HfGeSi2Se8 in P3m1, No. 156 by PBE → atomic volume 50.2 Å³/atom
LiC in Immm, No. 71, -2.25% biaxial strain in (100), no Poisson relaxation by PBE → mean NN distance 1.700 Å, shortest Li–neighbor distance in the first coordination shell 2.143 Å, first-shell Li bond distance (max.) 2.523 Å
YTlBr4 in Cmmm, No. 65, uniaxially strained by +0.75% along [001] by PBEsol → calculated bandgap 2.79 eV
Sr2SnTiO6 in P4/mmm, No. 123 by PBE → atomic volume 13.2 Å³/atom